Calculated properties

1. Zn2SiO4-V, Co incorporated on the Zn sublattice (site 2 of 3), on 1 of 8 sublattice sites: r²SCAN net spin moment of the cell 3.001 μB, largest spin moment on one atom 2.690 μB
2. Sr2CoNbO6 [Fm-3m], neutral Li interstitial, 40-atom cell: GGA-PBEsol (remark: doubtful) net spin moment of the cell 0.022 μB, largest spin moment on one atom 0.113 μB
3. Hg3ZrS2Cl6 [P2_1/c, #14], Au incorporated on the Hg sublattice (site 1 of 2), on 1 of 6 sublattice sites: N12 (remark: doubtful) net spin moment of the cell 0.982 μB, largest spin moment on one atom 0.369 μB
4. Fe2PtNiN [P4/mmm, #123], Co incorporated on the Ni sublattice, on 1 of 6 sublattice sites: HSEsol net spin moment of the cell 41.3 μB, largest spin moment on one atom 3.229 μB
5. hexagonal InGaO3 [P6_3/mmc, #194], W incorporated on the In sublattice, on 1 of 8 sublattice sites: DFT-LDA (remark: doubtful: the moment doesn't fit the electron count, so bands are partly filled on this k-mesh) net spin moment of the cell 2.439 μB, largest spin moment on one atom 1.629 μB
6. chalcopyrite ZnGeAs2, Fe incorporated on the Ge sublattice, on 1 of 8 sublattice sites: GGA-PBEsol (remark: doubtful: the moment doesn't fit the electron count, so bands are partly filled on this k-mesh) net spin moment of the cell 1.839 μB, largest spin moment on one atom 1.658 μB
7. γ-GaSe [R3m, #160], Ru incorporated on the Ga sublattice (site 2 of 2), on 1 of 14 sublattice sites: rVV10 net spin moment of the cell 1 μB, largest spin moment on one atom 0.548 μB
8. TiCu3O4 [P2/m, #10], neutral O monovacancy (3-fold site), supercell of 32 atoms: r²SCAN net spin moment of the cell 2.008 μB, largest spin moment on one atom 0.634 μB
9. Be4CoAl [F-43m, #216], Ni incorporated on the Co sublattice, on 1 of 8 sublattice sites: HSE (remark: doubtful) net spin moment of the cell 0.250 μB, largest spin moment on one atom 0.040 μB
10. Ba2LaTaO6 [R-3, #148], Ca incorporated on the Ta sublattice, on 1 of 4 sublattice sites: rSCAN net spin moment of the cell 3 μB, largest spin moment on one atom 0.376 μB
11. MgCd5STe5 [P3m1, #156], Bi incorporated on the S sublattice, on 1 of 4 sublattice sites: r²SCAN net spin moment of the cell 1 μB, largest spin moment on one atom 0.305 μB
12. α-Ga4GeO8 [C2/m, #12], Mo incorporated on the Ga sublattice (4-fold site), x_Mo = 12.5%: r2SCAN+rVV10 (remark: doubtful: the cells may differ in a second way, such as a distortion that only some of them made, so their differences needn't come from the stated change) net spin moment of the cell 2.958 μB, largest spin moment on one atom 1.757 μB
13. ordered In0.75Ga0.25Se [P-6m2, #187], Sb incorporated on the Se sublattice (site 1 of 4), on 1 of 24 sublattice sites: r2SCAN+D3(BJ) (remark: doubtful) net spin moment of the cell 0.125 μB, largest spin moment on one atom 0.034 μB
14. Co3B2O6 [Pnnm], Fe substituting for Co (site 1 of 2), 1 in 12: r2SCAN+rVV10 (remark: not the ground state) net spin moment of the cell 37 μB, largest spin moment on one atom 3.558 μB
15. Mg2OS [Pmmn, #59], P incorporated on the S sublattice, on 1 of 8 sublattice sites: r2SCAN+D3(BJ)-ATM net spin moment of the cell 1 μB, largest spin moment on one atom 0.432 μB
16. NaIBr3 [P-1], S substituting for Br (3-fold site), 1 in 18: r²SCAN net spin moment of the cell 1 μB, largest spin moment on one atom 0.337 μB
17. TiAu2 [I4/mmm, #139]: OFR2 net spin moment of the cell 4.36 μB, largest spin moment on one atom 0.392 μB
18. rhombohedral perovskite LaGaO3, Ag incorporated on the Ga sublattice, on 1 of 8 sublattice sites: GGA-PBEsol net spin moment of the cell 2 μB, largest spin moment on one atom 0.733 μB
19. AcGaF6 [R-3m], neutral F interstitial, 24-atom cell: MGGAC net spin moment of the cell 1 μB, largest spin moment on one atom 0.491 μB
20. Cu6MnWSe8 [P-4m2, #115], neutral Se interstitial, supercell of 32 atoms: r2SCAN+rVV10 net spin moment of the cell 6 μB, largest spin moment on one atom 3.854 μB
21. CuAuF5 [C2/c, #15], Cl incorporated on the F sublattice (next to 1 Au), on 1 of 20 sublattice sites: rVV10 net spin moment of the cell 4 μB, largest spin moment on one atom 0.704 μB
22. NaLiTe [Pnma, #62], Br incorporated on the Te sublattice, on 1 of 8 sublattice sites: DFT-LDA (remark: doubtful) net spin moment of the cell 0.001 μB, largest spin moment on one atom 0.000 μB
23. monoclinic AlNbO4, Cd incorporated on the Nb sublattice, x_Cd = 25%: r²SCAN net spin moment of the cell 3 μB, largest spin moment on one atom 1.019 μB
24. MgIn2HfO6 [R3], neutral Mg-on-In antisite (site 1 of 2), 40-atom cell: optB86b-vdW net spin moment of the cell 0.999 μB, largest spin moment on one atom 0.090 μB